We ran r2SCAN on LuFe$_5$Al$_7$ (space group Imm2) and found that its volume is 14.3 Å³/atom.
We ran r2SCAN+rVV10 on UPdSb (space group P6$_3$/mmc) and found that its volume is 23.3 Å³/atom.
When La$_3$CdMn$_4$O$_{12}$ (space group R$\bar{3}$c) is calculated with r2SCAN+U, the volume is 11.7 Å³/atom.
We ran r2SCAN+U on ZnMn$_2$(BO$_3$)$_2$ (space group P2$_1$2$_1$2) and found that its volume is 10.1 Å³/atom.